DFT results

| formula | space group | functional | formation energy [eV per atom] |
|---|---|---|---|
| Ni2Co3Al5 | P-6m2 | PET-OMat-S (machine-learned potential) | 0.1 |